{"compound": "AuPtLaSi2", "system": "thin film exposing the (100) face, thickness ≈ 11 Å, indices referred to the ordered cell, Cu substituted for the outermost Au", "method": "HISS+SOC", "calculated energy band gap [eV]": 0.00}
{"compound": "IrSr2O3 (100)", "space_group": "Immm, no. 71", "system": "3.6-Å-thick slab", "method": "r2SCAN+D3(BJ)", "calculated energy band gap [eV]": 0.00}
{"compound": "ordered Na0.875Li0.125O", "space_group": "C2/m, no. 12", "method": "DFT-HSE06", "calculated energy band gap [eV]": 4.02}
{"compound": "CdPb3SSe3", "space_group": "Imm2, no. 44", "system": "two-dimensional crystal, 1 layer thick", "method": "DFT-HSE06", "calculated energy band gap [eV]": 1.74}
{"compound": "Ge4Se5O3", "space_group": "P1, no. 1", "method": "LAK", "calculated energy band gap [eV]": 2.17}
{"compound": "AuCsS2", "space_group": "P4/mbm, no. 127", "method": "DD-r2SCANH", "calculated energy band gap [eV]": 2.41}
{"compound": "AgHf6Sb2 (10-10)", "space_group": "P-62m, no. 189", "system": "6.7-Å-thick slab", "method": "HSE12s", "calculated energy band gap [eV]": 0.00}
{"compound": "LaH2Cl", "space_group": "R-3m, no. 166", "system": "two-dimensional crystal, 1 layer thick", "method": "TASK", "calculated energy band gap [eV]": 3.37}
{"compound": "In4Pd5Zr (110)", "space_group": "P4/mmm, no. 123", "system": "9.4-Å-thick slab", "method": "DFT-PBEsol", "calculated energy band gap [eV]": 0.00}
{"compound": "RuMo2V3", "space_group": "Cmmm, no. 65", "method": "SG4", "calculated energy band gap [eV]": 0.00}
{"compound": "Au2CoLa5 (010)", "space_group": "Pbam, no. 55", "system": "18.6-Å-thick slab", "method": "r2SCAN+rVV10", "calculated energy band gap [eV]": 0.00}
{"compound": "ZnCo2Si", "space_group": "P4/mmm, no. 123", "method": "DFT-HSE06", "calculated energy band gap [eV]": 0.00}
{"compound": "ordered Hg0.5Zn0.5Te (110)", "space_group": "I-42d, no. 122", "system": "8.9-Å-thick slab", "method": "DFT-r2SCAN", "calculated energy band gap [eV]": 1.47}
{"compound": "GaAs (100)", "space_group": "P4_2/mnm, no. 136", "system": "6.9-Å-thick slab", "method": "r2SCAN+D3(BJ)", "calculated energy band gap [eV]": 1.07, "experiment": "bulk GaAs (phase not stated): band gap 1.4 eV (cesiated surface)"}
{"compound": "Sc6NiGa5", "space_group": "Cmmm", "system": "(010) surface, 6.9 Å film", "method": "DFT-HSE06", "calculated energy band gap [eV]": 0.00}
{"compound": "TlSe-type In0.5Ga0.5Te (100)", "space_group": "I4/mcm, no. 140", "system": "8.3-Å-thick slab", "method": "r2SCAN+rVV10", "calculated energy band gap [eV]": 0.54}
{"compound": "Zn4YSr3 (110)", "space_group": "P4/mmm, no. 123", "system": "13.2-Å-thick slab", "method": "r2SCAN+D3(BJ)-ATM", "calculated energy band gap [eV]": 0.00}
{"compound": "Pd6Sc3LuY2", "space_group": "Immm, no. 71", "method": "vdW-DF2", "calculated energy band gap [eV]": 0.00}
{"compound": "Ni3IrSe8", "space_group": "P-3m1, no. 164", "method": "DFT-PBEsol", "calculated energy band gap [eV]": 0.00}
{"compound": "Al4N2PAs", "space_group": "Cm, no. 8", "method": "DFT-HSE06", "calculated energy band gap [eV]": 0.00}
{"compound": "RhRuSrSi2 (100)", "space_group": "I-4m2, no. 119", "system": "4.2-Å-thick slab", "method": "PBEsol+DMFT", "calculated energy band gap [eV]": 0.00}
{"compound": "Mn2Ag2AlS6", "space_group": "C2/m", "system": "(110) surface, 9.7 Å film", "method": "DFT-PBEsol", "calculated energy band gap [eV]": 0.00}
{"compound": "ordered Sr0.5Ca0.5ZnCl4", "space_group": "I-4, no. 82", "method": "DFT-r2SCAN", "calculated energy band gap [eV]": 5.19}
{"compound": "WTa4C5", "space_group": "C2/m, no. 12", "method": "DFT-HSE06", "calculated energy band gap [eV]": 0.00}
{"compound": "GaAlTiCd", "space_group": "Pmm2, no. 25", "method": "DFT-r2SCAN", "calculated energy band gap [eV]": 0.00}
{"compound": "NiCo2TaSi5", "space_group": "P3m1, no. 156", "method": "DFT-HSE06", "calculated energy band gap [eV]": 0.00}
{"compound": "La6PSb5 (010)", "space_group": "C2/m, no. 12", "system": "20.3-Å-thick slab", "method": "HSEsol", "calculated energy band gap [eV]": 0.00}
{"compound": "SnSrS2 (110)", "space_group": "Pmn2_1, no. 31", "system": "11.7-Å-thick slab", "method": "DFT-HSE06", "calculated energy band gap [eV]": 0.90}
{"compound": "TaV5W4", "space_group": "P4/mmm", "system": "(101) surface, 9.0 Å film", "method": "DFT-HSE06", "calculated energy band gap [eV]": 0.00}
{"compound": "PtPd3Ge2", "space_group": "C2/c, no. 15", "method": "HSEsol", "calculated energy band gap [eV]": 0.00}
{"compound": "Ca4GeTe5", "space_group": "I4", "method": "vdW-DF3-opt2", "calculated energy band gap [eV]": 1.70}
{"compound": "BaAu3Si", "space_group": "R3m", "system": "(11-20) surface, 6.8 Å film", "method": "DFT-HSE06", "calculated energy band gap [eV]": 0.00}